Simulation summary

GGA-PBE predicts that bismuth gallium aluminum phosphide (BiGa₂AlP₄) (Pm, #6) has an average DOS within approximately ±0.2 eV of the Fermi level of 0.088 states/eV per atom.

GGA-PBEsol predicts that intermetallic MnFe (P4/mmm, #123) (+2.4% uniaxial deformation along [001]) (remark: doubtful) has an average DOS within approximately ±0.2 eV of the Fermi level of 1.487 states/eV per atom, a mean Fermi speed of 3.268 10⁵ m/s, a total energy per atom referenced to zero strain of 5.202 meV per atom and a uniaxial stress (+ tensile, − compressive) of 6.898 GPa.

revTPSS gives hafnium zirconium titanium silicide (HfZr₂TiSi₄) (Pm, #6) (biaxial ε_∥ = +2.4%, (100) plane) an average DOS within approximately ±0.2 eV of the Fermi level of 0.265 states/eV per atom.

LDA gives YCl (yttrium monochloride) (R-3m, #166) an average DOS within approximately ±0.2 eV of the Fermi level of 1.767 states/eV per atom and a mean Fermi speed of 0.895 10⁵ m/s.

GGA-PBE predicts that intermetallic NbCo₂Ni (Pmm2, #25) has an average DOS within approximately ±0.2 eV of the Fermi level of 0.899 states/eV per atom, a mean Fermi speed of 2.809 10⁵ m/s and a spin polarisation of the electronic states near the Fermi level of -37.18 %.

LDA gives Ge2S3Se (P3m1) (on the lattice of Ti2S3Se) an average DOS within approximately ±0.2 eV of the Fermi level of 0.183 states/eV per atom.

PBEsol+D3(BJ) gives SnZnTe2 (R-3m) (at 3 GPa) an average DOS within approximately ±0.2 eV of the Fermi level of 0.323 states/eV per atom and a mean Fermi speed of 8.629 10⁵ m/s.

GGA-PBE gives NbN (niobium mononitride) (P6₃mc, #186) an average DOS within approximately ±0.2 eV of the Fermi level of 0.299 states/eV per atom and a mean Fermi speed of 3.167 10⁵ m/s.

r²SCAN predicts that bcc elemental iron has an average DOS within approximately ±0.2 eV of the Fermi level of 0.749 states/eV per atom, a mean Fermi speed of 4.413 10⁵ m/s, a spin polarisation of the electronic states near the Fermi level of -67.59 %, a polycrystalline shear modulus in the Voigt-Reuss-Hill approximation of 65.03 GPa, a modulus of elasticity (Hill average) of 174.0 GPa and a stiffness matrix element C11 of 226.0 GPa. Measurements on it find a shear modulus of 82 GPa (polycrystal, electrolytic), a Young's modulus of 207 GPa (annealed) and a C11 of 237 GPa (α, single crystal).

GGA-PBE predicts that CSi₃ (C2/m, #12) has an average DOS within approximately ±0.2 eV of the Fermi level of 0.106 states/eV per atom.

GGA-PBEsol gives Pt2AuSn (Fm-3m) (on the lattice of Ni2AuSn) an average DOS within approximately ±0.2 eV of the Fermi level of 0.357 states/eV per atom and a mean Fermi speed of 10.29 10⁵ m/s.

vdW-DF-C09 gives Ti2IrCu (P4/mmm) (on the lattice of Ti2CoCu) an average DOS within approximately ±0.2 eV of the Fermi level of 0.827 states/eV per atom and a mean Fermi speed of 2.334 10⁵ m/s.

GGA-PBEsol gives ordered Sn₀.₇₅Ge₀.₂₅ (C2/c, #15) (biaxial ε_∥ = -1.2%, (001) plane) an average DOS within approximately ±0.2 eV of the Fermi level of 0.499 states/eV per atom and a mean in-plane stress σ_∥ (positive = tensile) of -1.113 GPa.

GGA-PBE gives cadmium tin antimonide (CdSnSb₂) (R3m, #160) (biaxial ε_∥ = -1.5%, (0001) plane) an average DOS within approximately ±0.2 eV of the Fermi level of 0.241 states/eV per atom, a mean Fermi speed of 4.621 10⁵ m/s, a total energy per atom referenced to zero strain of 3.949 meV per atom and a mean in-plane stress σ_∥ (positive = tensile) of -1.164 GPa.

GGA-PBEsol gives FeHSe₂ (Pnnm, #58) (biaxial ε_∥ = +0.8%, (001) plane) an average DOS within approximately ±0.2 eV of the Fermi level of 0.471 states/eV per atom, a spin polarisation of the electronic states near the Fermi level of 4.31 %, a max. atomic spin moment m_s of 0.732 μB, a total energy per atom referenced to zero strain of 1.143 meV per atom and a mean in-plane stress σ_∥ (positive = tensile) of 1.644 GPa.

GGA-PBEsol predicts that C₂GeSi₂ (R3m, #160) has an average DOS within approximately ±0.2 eV of the Fermi level of 0.131 states/eV per atom.